{"formula": "iron ruthenium nitride FeRuN4", "sg": "P21212", "case": "2/2 SL", "xc": "hybrid DFT (HSE06)", "calculated bandgap [eV]": 0.00}
{"formula": "intermetallic Mn2CoRhZn4", "sg": "P4/mmm", "case": "2/2 SL", "xc": "hybrid DFT (HSE06)", "calculated bandgap [eV]": 0.00}
{"formula": "calcium magnesium lead phosphide CaMgPb2P4", "sg": "I-4", "case": "3/3 SL", "xc": "PBE0", "remark": "doubtful: differences from other cells or methods may come from unequal k-meshes, smearings or other settings", "calculated bandgap [eV]": 1.68}
{"formula": "intermetallic V3Cr3Au2", "sg": "R32", "case": "1/1 SL", "xc": "SevenNet-0 (machine-learned potential)", "ΔEf [eV per atom]": 0.08}
{"formula": "anti-K2NiF4-type Ca4As2O", "xc": "hybrid DFT (HSE06)", "volume per atom [Å³/atom]": 22.7}
{"formula": "fluorite-type SnO2", "xc": "DFT (PBEsol)", "G_Hill [GPa]": 62.40, "VRH Young's modulus [GPa]": 170.2, "elastic stiffness constant C11 [GPa]": 509.0, "elastic stiffness constant C12 [GPa]": 58.12, "elastic stiffness constant C44 [GPa]": 15.79, "Poisson's ratio from the Hill-averaged bulk and shear moduli": 0.364, "lab value": "SnO2 (P42/mnm): shear modulus = 101.7 GPa, Young's modulus = 263 GPa (298 K), Poisson's ratio = 0.29 (298 K)"}
{"formula": "manganese iron germanide Mn3Fe3Ge2", "sg": "Pmmn", "case": "2/2 SL", "xc": "PET-OMat-S (machine-learned potential)", "G_Hill [GPa]": 87.56, "VRH Young's modulus [GPa]": 229.5, "Poisson's ratio from the Hill-averaged bulk and shear moduli": 0.310, "aggregate compressional wave velocity VP [km s⁻¹]": 6.109, "aggregate shear-wave velocity VS [km s⁻¹]": 3.203, "Debye temperature from elastic constants [K]": 470.9}
{"formula": "intermetallic Co2Cu", "sg": "I4/mmm", "xc": "WC", "mean density of states in a window of roughly ±0.4 eV centred on EF [states/eV per atom]": 1.017, "spin polarization P close to the Fermi level [%]": -55.60, "maximum local spin moment [μB]": 1.542, "spin-orbit-induced magnetic anisotropy energy (positive for an easy axis) [meV/atom]": -0.052, "magnetocrystalline anisotropy energy per unit volume (positive values favor an easy axis) [MJ/m³]": -0.763, "element-resolved orbital moment for the most magnetic element [μB]": 0.074}
{"formula": "AgHgAlGaO4", "sg": "P-6m2", "case": "2 + 2 superlattice", "xc": "SevenNet-l3i5 (machine-learned potential)", "volume per atom [Å³/atom]": 12.5}
{"formula": "intermetallic BaMg2CuIn", "sg": "I4mm", "xc": "hybrid DFT (HSE06)", "mean density of states in a window of roughly ±0.4 eV centred on EF [states/eV per atom]": 0.598}
{"formula": "Na2ZnFeF6", "sg": "Amm2", "case": "2 + 2 superlattice", "xc": "DFT (PBEsol)", "calculated bandgap [eV]": 0.00}
{"formula": "cadmium titanium silicide CdTi2Si", "sg": "R-3m", "xc": "DFT (LDA)", "volume per atom [Å³/atom]": 17.4}
{"formula": "LuHBr2", "sg": "P63/mmc", "xc": "HSE06+BSE", "remark": "doubtful", "binding energy of the first direct exciton [eV]": 0.485, "refractive index at 589 nm including excitonic effects": 2.264}
{"formula": "intermetallic W2IrPt5", "sg": "Amm2", "xc": "PET-OMat-S (machine-learned potential)", "bulk elastic modulus [GPa]": 278}
{"formula": "intermetallic V2FeRu", "sg": "Pmma", "case": "4/4 SL", "xc": "DFT (r2SCAN)", "remark": "doubtful", "net spin moment [Bohr magnetons per atom]": 0.36}
{"formula": "CrB-type YGe", "sg": "Cmcm", "xc": "r2SCAN-L", "mean density of states in a window of roughly ±0.4 eV centred on EF [states/eV per atom]": 0.503}
{"formula": "intermetallic MnCo2Sn", "sg": "P4/mmm", "xc": "DFT (r2SCAN)", "elastic stiffness constant C13 [GPa]": 115.7, "elastic stiffness constant C33 [GPa]": 201.5, "elastic stiffness constant C44 [GPa]": 126.6, "maximum local spin moment [μB]": 3.497, "Poisson's ratio from the Hill-averaged bulk and shear moduli": 0.254, "aggregate compressional wave velocity VP [km s⁻¹]": 5.446, "lab value": "MnCo2Sn (L2_1, Fm-3m): ordered moment = 4 μB (for Mn)"}
{"formula": "intermetallic FeCo2Ni2Pt", "sg": "Cm", "case": "2/2 SL", "xc": "DFT (PBEsol)", "remark": "doubtful", "net spin moment [Bohr magnetons per atom]": 1.26}
{"formula": "calcium lanthanum copper silicide CaLaCu2Si4", "sg": "Amm2", "xc": "PET-OMat-S (machine-learned potential)", "volume per atom [Å³/atom]": 18.3}
{"formula": "Hf3Zr3N2", "sg": "R-3", "case": "2 + 2 superlattice", "xc": "DFT (r2SCAN)", "mass density [g/cc]": 9.799, "mean nearest-neighbour distance [Å]": 2.238, "lattice parameter a [Å]": 5.606, "c lattice constant [Å]": 31.28, "mean interatomic distance between hafnium and its 2 nearest neighbouring atoms [Å]": 2.228, "mean interatomic distance between zirconium and its 2 nearest neighbouring atoms [Å]": 2.268}
{"formula": "potassium gallium sulfide KGaS2", "sg": "C2", "xc": "DFT (PBEsol)", "conduction-band effective mass [m_0]": 0.35}
{"formula": "HfTiCo2Pd2In2", "sg": "P4mm", "case": "1/1 SL", "xc": "v2-sregTM", "calculated bandgap [eV]": 0.00}
{"formula": "intermetallic AlAg", "sg": "P-6m2", "case": "3/3 SL", "xc": "PET-MAD-S 1.6 (machine-learned potential)", "G_Hill [GPa]": 20.53, "VRH Young's modulus [GPa]": 57.24, "Poisson's ratio from the Hill-averaged bulk and shear moduli": 0.394, "aggregate compressional wave velocity VP [km s⁻¹]": 4.177, "aggregate shear-wave velocity VS [km s⁻¹]": 1.749, "Debye temperature from elastic constants [K]": 230.5}
{"formula": "Ti2SeS", "sg": "P-6m2", "case": "1/1 SL", "xc": "DFT (LDA)", "mean density of states in a window of roughly ±0.4 eV centred on EF [states/eV per atom]": 0.568}